Computed values

- Hf2Cd2N [P-3m1]: DFT (LDA) mass per unit volume 11.88 g/cm3, energy relative to the most stable decomposition products -28 meV/atom, density of states at the Fermi level 0.37 per eV per atom
- SSbSc2 [Pnma]: DFT (r2SCAN) mass per unit volume 4.58 g/cm3, energy relative to the most stable decomposition products -9 meV/atom, energy of cohesion 5.02 eV per atom, density of states at the Fermi level 0.36 per eV per atom
- O2TeY2 [P-3m1]: DFT (r2SCAN) mass per unit volume 5.89 g/cm3, energy relative to the most stable decomposition products 88 meV/atom, energy of cohesion 6.41 eV per atom
- Os7Si8 [R3]: DFT (r2SCAN) mass per unit volume 12.55 g/cm3, energy of cohesion 6.62 eV per atom, density of states at the Fermi level 0.374 per eV per atom